First-principles data

When silver substituting for platinum (Ag_Pt) (site 4 of 5) in RuPt12Pd3 (P4/mmm, #123) (1 in 24) is calculated with SevenNet-l3i5 (machine-learned potential), the substitution energy is 0.5 eV.